DFT results

compound & symmetry & system & theory & result \\
\hline
PbSiO4 & F-43m & - & DSH & calculated E$_{g}$^dir 5.946 eV \\
triclinic Fe$_{2}$Si$_{8}$As$_{3}$P$_{5}$ & P1 & ordered, space group P1, 47% unlike pairs & HSE06 & calculated E$_{g}$^dir 1.887 eV; E$_{rel}$ (reference: P1 ordering, 58% unlike pairs) 5.396 meV/atom \\
orthorhombic CsSr$_{2}$BiO$_{5}$ (cesium strontium bismuth oxide) & Immm & - & r²SCAN & calculated E$_{g}$^dir 1.785 eV \\
hexagonal ordered Ga$_{0.5}$Al$_{0.5}$Se & P$\bar{6}$m2 & -3% biaxial strain in (0001), no Poisson relaxation & DD-r2SCANH & calculated E$_{g}$^dir 3.446 eV; median energy of optical transitions 6.470 eV \\